Simulation summary

BEEF-vdW on rev-vdW-DF2 geometries predicts that an ordered monolayer of the carboxylic acid C12H24O2 (R-COOH → RCOO* + ½ H2, R = undecyl) on bare Ta(110) substrate (remark: not checked against measurements; a small difference, which magnifies errors; at one density or more, a carboxylate has bent over, and binds through its carbon too) has a differential reaction energy per molecule from 3.72 to 4.35 molecules/nm² (negative = favorable) of -2.8 eV and a differential reaction energy per molecule from 4.35 to 5.21 molecules/nm² (negative = favorable) of -1.7 eV.